vdW-DF3-opt2 gives SrPb3Te2I4 (#164) a net moment of 0.00 μB/atom.

r2SCAN predicts that LaAl2Si2 (#164) has a net moment of 0.00 μB/atom.

r2SCAN+rVV10 predicts that PbFCl-type calcium hydride chloride (#129) has a net moment of 0.00 μB/atom.

r2SCAN predicts that AgBiS2 (R-3m) has a net moment of 0.00 μB/atom.

r2SCAN gives YSiB (P63/mmc) a net moment of 0.00 μB/atom.

r2SCAN predicts that Nb3GaN (Cmcm) has a net moment of 0.00 μB/atom.

PBEsol predicts that LiCu4Al (#216) has a net moment of 0.00 μB/atom.

r2SCAN predicts that ThPt2Si2 (#129) has a net moment of 0.00 μB/atom.

r2SCAN gives Rb2SrBeI6 (Pnma) a net moment of 0.00 μB/atom.

r2SCAN+rVV10 gives NaLiPdP2 (#63) a net moment of 0.00 μB/atom.

r2SCAN+rVV10 gives Cu4HgTe4 (#71) a net moment of 0.00 μB/atom.

r2SCAN gives Li3Pt2H3 (I4/mmm) a net moment of 0.00 μB/atom.